DFT results

SrHfO3 perovskite (1 In replacing Hf, 1 H interstitial, 8-f.u. cell), lowest arrangement found, stress-free, space group P1, pseudocubic axes a ≤ b ≤ c, single domain at 0 K and fixed strain | r²SCAN+rVV10 with PBEsol's Born charges and ε∞ (remark: not checked against measurements) | effective dielectric constant along the c axis over a ±1 MV/cm field range 28.3 | field-induced polarisation along c at 1 MV/cm, stiffer sense 2.41 μC/cm2 | volumetric energy density stored at a c-axis bias of 1 MV/cm of the stiffer polarity 1.20 J/cm³ | P_ind (1 MV/cm, c axis, softer polarity) 2.42 μC/cm2 | capacitive energy density at a c-axis field of 1 MV/cm (dielectrically softer polarity) 1.20 J/cm³
layered Ruddlesden-Popper perovskite Sr5Ti4O13, (001) film clamped to the lattice of LaNiO3, space group Ccce, the ideal Ruddlesden-Popper cell's axes a ≤ b, single domain at 0 K and fixed strain | PBEsol (remark: the same calculation in r2SCAN+rVV10 missed its lab check) | relative permittivity normal to the film between −1 and +1 MV/cm 83.8 | field-induced polarization perpendicular to the film at 1 MV/cm 7.33 μC/cm2 | ESD (1 MV/cm, field normal to film) 3.56 J/cm³
rocksalt MgO with 8 Mg replaced by Cd in a supercell of 16 formula units, one quasi-random cell, stress-free, space group P1, pseudocubic axes a ≤ b ≤ c, single domain at 0 K and fixed strain | LDA (remark: not checked against measurements; the gap is narrow, which makes responses unsure; r2SCAN+rVV10 misses the rise in permittivity seen in real (Be,Mg)O films) | effective dielectric constant along the c axis over a ±1 MV/cm field range 23.8 | field-induced polarisation along c at 1 MV/cm, stiffer sense 2.00 μC/cm2 | volumetric energy density stored at a c-axis bias of 1 MV/cm of the stiffer polarity 0.99 J/cm³ | P_ind (1 MV/cm, c axis, softer polarity) 2.03 μC/cm2 | capacitive energy density at a c-axis field of 1 MV/cm (dielectrically softer polarity) 1.01 J/cm³
rutile-phase TiO2 with 3 boron substituted for titanium and 1 interstitial boron for every 12 formula units, lowest arrangement found, stress-free, space group P1, the ideal rutile cell's axes a ≤ b, single domain at 0 K and fixed strain | LDA (remark: the same calculation in r2SCAN+rVV10 missed its lab check; the rutile cell is partly reconstructed; the rutile cell can't hold a distortion that may lower it; the cell is polar, so this may be a frozen ferroelectric's response; undoped rutile TiO2 comes out much too soft) | a-axis relative permittivity between −1 and +1 MV/cm 52.1 | ΔP_a at E = 1 MV/cm (stiffer polarity) 4.35 μC/cm2 | stored energy density ∫E dP from 0 to 1 MV/cm along a, in the stiffer sense 2.15 J/cm³ | dielectric polarisation induced along a by a 1 MV cm⁻¹ field in the higher-permittivity sense 4.71 μC/cm2 | energy storage density at 1 MV/cm along the a axis, in the softer sense 2.37 J/cm³
anatase TiO2 with 1 Gd for Ti and 1 F for O in 16 formula units, lowest arrangement found, stress-free, space group Pm, the ideal anatase cell's axes a ≤ b, single domain at 0 K and fixed strain | PBEsol (remark: the same calculation in r2SCAN+rVV10 missed its lab check; functionals give different space groups; the cell is polar, so this may be a frozen ferroelectric's response) | effective dielectric constant along the b axis over a ±1 MV/cm field range 68.1 | polarisation response to a 1 MV/cm field along b, in the less polarisable sense 5.71 μC/cm2 | stored energy density at 1 MV/cm along the b axis for the stiffer field polarity 2.80 J/cm³ | field-induced polarization at 1 MV/cm along b in the softer sense 6.17 μC/cm2 | W_st (1 MV/cm, E ∥ b, softer sense) 3.15 J/cm³
perovskite-phase BaZrO3 with 2 aluminum substituted for zirconium and 1 oxygen vacancy for every 8 formula units, lowest arrangement found, stress-free, space group Amm2, pseudocubic axes a ≤ b ≤ c, single domain at 0 K and fixed strain | PBEsol (remark: not checked against measurements) | effective dielectric constant along the c axis over a ±1 MV/cm field range 52.2 | c-axis induced polarization at E = 1 MV/cm 4.53 μC/cm2 | stored energy density at 1 MV/cm along the c axis 2.23 J/cm³
CaTiO3 perovskite (1 In replacing Ti, 1 H interstitial, 8-f.u. cell), lowest arrangement found, stress-free, space group P1, pseudocubic axes a ≤ b ≤ c, single domain at 0 K and fixed strain | PBEsol (remark: the same calculation in r2SCAN+rVV10 missed its lab check; the cell is polar, so this may be a frozen ferroelectric's response; r2SCAN+rVV10 overestimates undoped CaTiO3's permittivity) | effective dielectric constant along the b axis over a ±1 MV/cm field range 125 | polarisation response to a 1 MV/cm field along b, in the less polarisable sense 7.51 μC/cm2 | stored energy density at 1 MV/cm along the b axis for the stiffer field polarity 3.13 J/cm³ | field-induced polarization at 1 MV/cm along b in the softer sense 14.44 μC/cm2 | W_st (1 MV/cm, E ∥ b, softer sense) 4.62 J/cm³
rock-salt ZnO with 4 Be for Zn in 16 formula units, one quasi-random cell, stress-free, space group P1, pseudocubic axes a ≤ b ≤ c, single domain at 0 K and fixed strain | PBEsol (remark: not checked against measurements; the rock-salt cell is probably only metastable; the rock-salt cell is far from its ideal form; functionals give different forms of the rock-salt cell) | effective dielectric constant along the c axis over a ±1 MV/cm field range 19.7 | field-induced polarisation along c at 1 MV/cm, stiffer sense 1.66 μC/cm2 | volumetric energy density stored at a c-axis bias of 1 MV/cm of the stiffer polarity 0.82 J/cm³ | P_ind (1 MV/cm, c axis, softer polarity) 1.66 μC/cm2 | capacitive energy density at a c-axis field of 1 MV/cm (dielectrically softer polarity) 0.83 J/cm³
rocksalt CaO with 2 Ca replaced by Mg in a supercell of 16 formula units, one quasi-random cell, stress-free, space group Fmmm, pseudocubic axes a ≤ b ≤ c, single domain at 0 K and fixed strain | r²SCAN+rVV10 with PBEsol's Born charges and ε∞ (remark: not checked against measurements) | effective dielectric constant along the c axis over a ±1 MV/cm field range 16.7 | c-axis induced polarization at E = 1 MV/cm 1.39 μC/cm2 | stored energy density at 1 MV/cm along the c axis 0.70 J/cm³
SrZrO3 in the perovskite structure with 1 Mg and 2 La substituting for Zr and Sr, respectively, per 8 f.u., lowest arrangement found, stress-free, space group P1, pseudocubic axes a ≤ b ≤ c, single domain at 0 K and fixed strain | LDA (remark: not checked against measurements; the cell is polar, so this may be a frozen ferroelectric's response) | a-axis relative permittivity between −1 and +1 MV/cm 31.8 | ΔP_a at E = 1 MV/cm (stiffer polarity) 2.72 μC/cm2 | stored energy density ∫E dP from 0 to 1 MV/cm along a, in the stiffer sense 1.36 J/cm³ | dielectric polarisation induced along a by a 1 MV cm⁻¹ field in the higher-permittivity sense 2.73 μC/cm2 | energy storage density at 1 MV/cm along the a axis, in the softer sense 1.37 J/cm³
SrZrO3/BaZrO3 superlattice (perovskite structure, (111) orientation), 3 and 1 cation planes in turn, stress-free, space group P21, pseudocubic axes a ≤ b ≤ c, single domain at 0 K and fixed strain | r²SCAN+rVV10 with PBEsol's Born charges and ε∞ (remark: not checked against measurements; the cell is polar, so this may be a frozen ferroelectric's response) | out-of-plane dielectric constant between fields of ±1 MV/cm 39.5 | induced polarization P_ind (1 MV/cm, E ⊥ layers) 3.41 μC/cm2 | energy storage density (ESD) for a cross-plane field of 1 MV/cm 1.70 J/cm³
rocksalt CaO with 4 Ca replaced by Ba in a supercell of 16 formula units, one quasi-random cell, stress-free, space group P1, pseudocubic axes a ≤ b ≤ c, single domain at 0 K and fixed strain | r²SCAN+rVV10 with PBEsol's Born charges and ε∞ (remark: not checked against measurements) | a-axis relative permittivity between −1 and +1 MV/cm 24.9 | ΔP_a at E = 1 MV/cm (stiffer polarity) 2.09 μC/cm2 | stored energy density ∫E dP from 0 to 1 MV/cm along a, in the stiffer sense 1.04 J/cm³ | dielectric polarisation induced along a by a 1 MV cm⁻¹ field in the higher-permittivity sense 2.14 μC/cm2 | energy storage density at 1 MV/cm along the a axis, in the softer sense 1.07 J/cm³
Ba-substituted perovskite SrTiO3 (4 Ba on Sr sites per 8 formula units), one quasi-random cell, (110) film at -2% biaxial strain, space group Ama2, pseudocubic axes a ≤ b, single domain at 0 K and fixed strain | PBEsol (remark: the same calculation in r2SCAN+rVV10 missed its lab check; for one orientation of the dopants; seems to include a switch that may be irreversible; the cell is polar, so this may be a frozen ferroelectric's response; omits the quantum motion that keeps real SrTiO3 non-polar) | relative permittivity normal to the film between −1 and +1 MV/cm 373 | out-of-plane ΔP at 1 MV/cm (stiffer polarity) 5.16 μC/cm2 | stored energy density U (E = 1 MV/cm, out of plane, stiffer polarity) 2.44 J/cm³
perovskite-phase BaTiO3 with 2 erbium substituted for titanium and 1 oxygen vacancy for every 8 formula units, lowest arrangement found, stress-free, space group P1, pseudocubic axes a ≤ b ≤ c, single domain at 0 K and fixed strain | LDA (remark: the same calculation in r2SCAN+rVV10 missed its lab check) | effective dielectric constant along the c axis over a ±1 MV/cm field range 29.9 | field-induced polarisation along c at 1 MV/cm, stiffer sense 2.45 μC/cm2 | volumetric energy density stored at a c-axis bias of 1 MV/cm of the stiffer polarity 1.21 J/cm³ | P_ind (1 MV/cm, c axis, softer polarity) 2.68 μC/cm2 | capacitive energy density at a c-axis field of 1 MV/cm (dielectrically softer polarity) 1.36 J/cm³
Ruddlesden-Popper Ba4Zr3O10, (001) film at +2% biaxial strain, space group Cmce, the ideal Ruddlesden-Popper cell's axes a ≤ b, single domain at 0 K and fixed strain | LDA (remark: not checked against measurements; its symmetry isn't settled) | relative permittivity normal to the film between −1 and +1 MV/cm 24.4 | field-induced polarization perpendicular to the film at 1 MV/cm 2.07 μC/cm2 | ESD (1 MV/cm, field normal to film) 1.04 J/cm³
BaTiO3 in the perovskite structure with 2 La and 2 Sc substituting for Ba and Ti, respectively, per 8 f.u., one quasi-random cell, stress-free, space group Cm, pseudocubic axes a ≤ b ≤ c, single domain at 0 K and fixed strain | PBEsol (remark: the same calculation in r2SCAN+rVV10 missed its lab check; seems to include a switch that may be irreversible; the cell is polar, so this may be a frozen ferroelectric's response) | effective dielectric constant along the c axis over a ±1 MV/cm field range 277 | field-induced polarisation along c at 1 MV/cm, stiffer sense 5.46 μC/cm2 | volumetric energy density stored at a c-axis bias of 1 MV/cm of the stiffer polarity 2.60 J/cm³ | P_ind (1 MV/cm, c axis, softer polarity) 43.41 μC/cm2 | capacitive energy density at a c-axis field of 1 MV/cm (dielectrically softer polarity) 6.56 J/cm³
8-formula-unit perovskite BaTiO3 supercell with 1 La_Ba and 1 K_Ba, lowest arrangement found, stress-free, space group Cm, pseudocubic axes a ≤ b ≤ c, single domain at 0 K and fixed strain | PBEsol (remark: the same calculation in r2SCAN+rVV10 missed its lab check; seems to include a switch that may be irreversible; the cell is polar, so this may be a frozen ferroelectric's response) | effective dielectric constant along the b axis over a ±1 MV/cm field range 280 | polarisation response to a 1 MV/cm field along b, in the less polarisable sense 6.10 μC/cm2 | stored energy density at 1 MV/cm along the b axis for the stiffer field polarity 2.79 J/cm³ | field-induced polarization at 1 MV/cm along b in the softer sense 43.22 μC/cm2 | W_st (1 MV/cm, E ∥ b, softer sense) 4.85 J/cm³
perovskite-phase BaTiO3 with 1 aluminum and 1 niobium co-substituted for titanium in every 8 formula units, lowest arrangement found, stress-free, space group Cm, pseudocubic axes a ≤ b ≤ c, single domain at 0 K and fixed strain | LDA (remark: the same calculation in r2SCAN+rVV10 missed its lab check; seems to include a switch that may be irreversible; the cell is polar, so this may be a frozen ferroelectric's response) | effective dielectric constant along the c axis over a ±1 MV/cm field range 168 | field-induced polarisation along c at 1 MV/cm, stiffer sense 6.19 μC/cm2 | volumetric energy density stored at a c-axis bias of 1 MV/cm of the stiffer polarity 2.83 J/cm³ | P_ind (1 MV/cm, c axis, softer polarity) 23.41 μC/cm2 | capacitive energy density at a c-axis field of 1 MV/cm (dielectrically softer polarity) 3.36 J/cm³
aluminum-doped TiO2 anatase (2 Al in place of titanium and 1 vacant oxygen site in 32 formula units), lowest arrangement found, stress-free, space group C2/m, the ideal anatase cell's axes a ≤ b, single domain at 0 K and fixed strain | r²SCAN+rVV10 with PBEsol's Born charges and ε∞ (remark: this method missed its lab check) | effective dielectric constant along the b axis over a ±1 MV/cm field range 52.2 | b-axis polarization induced by an electric field of 1 MV/cm 4.53 μC/cm2 | stored energy density at 1 MV/cm along the b axis 2.26 J/cm³
rutile cell of 16 TiO2 formula units with 1 Ti replaced with Gd and 1 H inserted interstitially, lowest arrangement found, stress-free, space group P1, the ideal rutile cell's axes a ≤ b, single domain at 0 K and fixed strain | r²SCAN+rVV10 with PBEsol's Born charges and ε∞ (remark: this method missed its lab check; the rutile cell can't hold a distortion that may lower it; seems to include a switch that may be irreversible; the cell is polar, so this may be a frozen ferroelectric's response; undoped rutile TiO2 comes out much too soft) | effective dielectric constant along the c axis over a ±1 MV/cm field range 260 | field-induced polarisation along c at 1 MV/cm, stiffer sense 15.31 μC/cm2 | volumetric energy density stored at a c-axis bias of 1 MV/cm of the stiffer polarity 7.09 J/cm³ | P_ind (1 MV/cm, c axis, softer polarity) 30.56 μC/cm2 | capacitive energy density at a c-axis field of 1 MV/cm (dielectrically softer polarity) 11.95 J/cm³
Ruddlesden-Popper Sr5Ti4O13 with 2 Pb for Sr in 2 formula units, lowest arrangement found, stress-free, space group P-1, the ideal Ruddlesden-Popper cell's axes a ≤ b, single domain at 0 K and fixed strain | PBEsol (remark: the same calculation in r2SCAN+rVV10 missed its lab check) | a-axis relative permittivity between −1 and +1 MV/cm 183 | induced polarization along the a axis at E = 1 MV/cm 16.14 μC/cm2 | energy storage density (ESD) for a field of 1 MV/cm parallel to a 5.50 J/cm³
anatase TiO2 with 1 La for Ti and 1 Cl for O in 16 formula units, lowest arrangement found, stress-free, space group P1, the ideal anatase cell's axes a ≤ b, single domain at 0 K and fixed strain | r²SCAN+rVV10 with PBEsol's Born charges and ε∞ (remark: this method missed its lab check; the cell is polar, so this may be a frozen ferroelectric's response) | effective dielectric constant along the b axis over a ±1 MV/cm field range 41.8 | polarisation response to a 1 MV/cm field along b, in the less polarisable sense 3.55 μC/cm2 | stored energy density at 1 MV/cm along the b axis for the stiffer field polarity 1.75 J/cm³ | field-induced polarization at 1 MV/cm along b in the softer sense 3.67 μC/cm2 | W_st (1 MV/cm, E ∥ b, softer sense) 1.83 J/cm³
Ruddlesden-Popper Sr4Ti3O10 with 1 Ba for Sr in 2 formula units, stress-free, space group Amm2, the ideal Ruddlesden-Popper cell's axes a ≤ b, single domain at 0 K and fixed strain | LDA (remark: the same calculation in r2SCAN+rVV10 missed its lab check) | effective dielectric constant along the b axis over a ±1 MV/cm field range 143 | b-axis polarization induced by an electric field of 1 MV/cm 12.57 μC/cm2 | stored energy density at 1 MV/cm along the b axis 5.18 J/cm³
halite-structure MgO with 2 Y at Mg sites plus 1 Mg vacancy, 16 formula units per cell, lowest arrangement found, stress-free, space group C2, pseudocubic axes a ≤ b ≤ c, single domain at 0 K and fixed strain | LDA (remark: not checked against measurements; r2SCAN+rVV10 misses the rise in permittivity seen in real (Be,Mg)O films) | effective dielectric constant along the c axis over a ±1 MV/cm field range 13.5 | field-induced polarisation along c at 1 MV/cm, stiffer sense 1.11 μC/cm2 | volumetric energy density stored at a c-axis bias of 1 MV/cm of the stiffer polarity 0.55 J/cm³ | P_ind (1 MV/cm, c axis, softer polarity) 1.11 μC/cm2 | capacitive energy density at a c-axis field of 1 MV/cm (dielectrically softer polarity) 0.56 J/cm³
Cd-substituted perovskite BaTiO3 (1 Cd on Ba sites per 8 formula units), stress-free, space group Amm2, pseudocubic axes a ≤ b ≤ c, single domain at 0 K and fixed strain | LDA (remark: the same calculation in r2SCAN+rVV10 missed its lab check; functionals give different space groups; the cell is polar, so this may be a frozen ferroelectric's response; one mode may be slightly unstable) | a-axis relative permittivity between −1 and +1 MV/cm 171 | induced polarization along the a axis at E = 1 MV/cm 15.08 μC/cm2 | energy storage density (ESD) for a field of 1 MV/cm parallel to a 5.28 J/cm³
a (111) superlattice of perovskite BaTiO3 and BaZrO3, 3 and 1 cation planes in turn, stress-free, space group Cm, pseudocubic axes a ≤ b ≤ c, single domain at 0 K and fixed strain | LDA (remark: the same calculation in r2SCAN+rVV10 missed its lab check; functionals give different space groups; seems to include a switch that may be irreversible; the cell is polar, so this may be a frozen ferroelectric's response) | out-of-plane dielectric constant between fields of ±1 MV/cm 219 | ΔP at 1 MV/cm normal to the layers, stiffer sense 17.95 μC/cm2 | stored electrical energy per unit volume at 1 MV/cm normal to the layers, in the stiffer sense 8.49 J/cm³ | ΔP(1 MV/cm) normal to the layers, softer sense 20.63 μC/cm2 | stored energy density at 1 MV/cm applied perpendicular to the layers, softer field sense 8.48 J/cm³
rocksalt SrO with 2 Sr replaced by Ba in a supercell of 16 formula units, one quasi-random cell, stress-free, space group Fmmm, pseudocubic axes a ≤ b ≤ c, single domain at 0 K and fixed strain | r²SCAN+rVV10 with PBEsol's Born charges and ε∞ (remark: not checked against measurements) | effective dielectric constant along the c axis over a ±1 MV/cm field range 20.4 | c-axis induced polarization at E = 1 MV/cm 1.72 μC/cm2 | stored energy density at 1 MV/cm along the c axis 0.87 J/cm³